Ba4Ti3O10 (Ruddlesden-Popper), (001) film at 0% biaxial strain, space group Fmm2, the ideal Ruddlesden-Popper cell's axes a ≤ b by r2SCAN+rVV10 (remark: not checked against measurements) -> lattice constant a 4.015 Å, lattice constant b 4.015 Å, lattice constant c 29.117 Å, volume per formula unit 234.67 Å³, mean bond angle at the anions that join octahedra 174.2 degrees
layered hexagonal (held flat) AlN with Si on 6.25% of the cation sites and compensating vacancies on 2.08% of the cation sites, clamped to the wurtzite phase's (0001) plane at 0% biaxial strain, one quasi-random Al44Si3N48 cell by r2SCAN+rVV10 (remark: not checked against measurements) -> lattice constant a 3.095 Å, lattice constant c 4.422 Å
Be/Si co-doped zinc-blende AlN (8.33% Be and 8.33% Si, as fractions of cation sites), stress-free, one quasi-random Al40Be4Si4N48 cell by DFT (r2SCAN) (remark: not checked against measurements) -> lattice constant a 4.324 Å
cation-deficient wurtzite Zn0.67Mg0.33O with 4.17% of cation sites vacant to compensate Si on 4.17% of cation sites, stress-free, one quasi-random Zn28Mg16Si2O48 cell by DFT (r2SCAN) (remark: not checked against measurements) -> lattice constant a 3.242 Å, lattice constant c 5.144 Å